DFT results

At the r2SCAN ΔSCF on r2SCAN+rVV10 geometries level, a C atom (bonded to 2 H and C, and to Ge of the surface) of intact adsorbed C2H4 on clean, dimerized Si0.5Ge0.5(100) with p(2x2) dimer buckling (areal coverage of 0.82 per square nanometer) (remark: one random arrangement of the alloy) shows a C 1s binding energy (referenced to the vacuum level of the adsorbate-free surface, calibrated to one measured line) of 288.78 eV.

According to r2SCAN ΔSCF on r2SCAN+rVV10 geometries, a C atom (bonded to 3 C and Ru; C-C 1.43 to 1.52 Å, C-Ru 2.23 Å) of intact adsorbed (2,4-dimethylpentadienyl)(ethylcyclopentadienyl)ruthenium on bare RuAl (110) substrate (areal coverage of 1.00 per square nanometer) (remark: its lab check passed, but had no case like this; partly dissociated, with a bond stretched by over 18%) has a C 1s BE (vs. EF, one-point calibration to experiment) of 284.24 eV.

According to HSE06 ΔSCF on r2SCAN+rVV10 geometries, a C atom (in a molecule with no bond to the surface; bonded to 3 H and C) of intact adsorbed EtCOOH on hydroxylated α-Al2O3(0001), with 15.3 bridging OH per nm² (coverage 0.73 per nm²) has a C 1s binding energy (referenced to the vacuum level of the adsorbate-free surface, calibrated to one measured line) of 290.11 eV.

At the r2SCAN ΔSCF on r2SCAN+rVV10 geometries level, a C atom (bonded to 3 H and Si; one of 2 alike) of intact adsorbed SiMe2(NMe2)2 on clean anatase TiO2(101) surface (areal coverage of 0.86 per square nanometer) (remark: its lab check passed, but had no case like this) shows a C 1s binding energy (referenced to the vacuum level of the adsorbate-free surface, calibrated to one measured line) of 289.81 eV.

According to r2SCAN ΔSCF on r2SCAN+rVV10 geometries, a C atom (in CH3; bonded to 3 H, and to 3 Co of the surface) of the adsorbed product of the step AlMe3 → AlMe2* + Me* on clean Co(0001) (areal coverage of 1.19 per square nanometer) (remark: its lab check passed, but had no case like this; the product may have lower forms) has a C 1s BE (vs. EF, one-point calibration to experiment) of 283.72 eV.

At the PBEsol ΔSCF on r2SCAN+rVV10 geometries level, a C atom (in C6H14N; bonded to H, N and 2 C; C-N 1.50 Å, C-C 1.53 Å) of the adsorbed product of the step SiH3(NiPr2) → SiH3* + NiPr2* on Mo(110)-(2×1) with 0.5 ML of O in threefold hollow sites (areal coverage of 0.89 per square nanometer) (remark: its lab check passed, but had no case like this; the product may have lower forms) shows a C 1s BE (vs. EF, one-point calibration to experiment) of 285.14 eV.

At the r2SCAN ΔSCF on r2SCAN+rVV10 geometries level, a C atom (bonded to O and Co, and to O of the surface; one of 2 alike) of intact adsorbed CoCp(CO)2 on pristine monoclinic HfO2(001) (areal coverage of 0.95 per square nanometer) (remark: its lab check passed, but had no case like this; the surface is metastable, as it has a lower form; a bond of the surface opens; less sure, as electrons probably drifted into a level that the hole pulls down) shows a C 1s binding energy (referenced to the vacuum level of the adsorbate-free surface, calibrated to one measured line) of 292.68 eV.

At the PBEsol ΔSCF on r2SCAN+rVV10 geometries level, a C atom (in C6H18N3Ti; bonded to 3 H and N; C-N 1.48 Å) of the adsorbed product of the step Ti(NMe2)4 → Ti(NMe2)3* + NMe2* on clean (100) surface of silicon with p(2×2) ordering of buckled dimers (areal coverage of 0.85 per square nanometer) (remark: its lab check passed, but had no case like this; the product may have lower forms) shows a C 1s binding energy (referenced to the vacuum level of the adsorbate-free surface, calibrated to one measured line) of 291.09 eV.

According to PBEsol ΔSCF on r2SCAN+rVV10 geometries, a C atom (in a molecule with no bond to the surface; bonded to N and 2 C) of intact adsorbed aniline on NH2/NH-terminated a-Si3N4 (4.3 NH2 nm⁻², 4.3 NH nm⁻²) (areal coverage of 0.86 per square nanometer) (remark: its lab check passed, but had no case like this; one small patch, and a learned potential made the glass; the surface is metastable, as it has a lower form) has a C 1s binding energy (referenced to the vacuum level of the adsorbate-free surface, calibrated to one measured line) of 289.91 eV.

According to PBEsol ΔSCF on r2SCAN+rVV10 geometries, a C atom (bonded to 3 H and Si; one of 3 alike) of intact adsorbed SiMe3Cl on clean Ta(110) (areal coverage of 0.81 per square nanometer) (remark: its lab check passed, but had no case like this; at best metastable, as a reacted form is lower; the hole is probably overscreened in this small cell; a charge-transfer final state, so the main line may lie higher) has a C 1s BE (vs. EF, one-point calibration to experiment) of 285.05 eV.

At the r2SCAN ΔSCF on r2SCAN+rVV10 geometries level, a C atom (in C2H5S; bonded to 3 H and C) of reacted EtSH (split into C2H5S (on W) and H (on W)) on W(110)-(2×1) with 0.5 ML of O in threefold hollow sites (areal coverage of 0.88 per square nanometer) (remark: its lab check passed, but had no case like this; other products may be lower) shows a C 1s BE (vs. EF, one-point calibration to experiment) of 284.87 eV.

At the r2SCAN ΔSCF on r2SCAN+rVV10 geometries level, a C atom (in C2H3O; bonded to 3 H and C) of reacted acetic acid (split into C2H3O (on O and Pt) and OH (on Pt)) on 0.25 ML O(fcc)/Pt(111)-(2×2) (areal coverage of 0.94 per square nanometer) (remark: other products may be lower) shows a C 1s BE (vs. EF, one-point calibration to experiment) of 284.35 eV.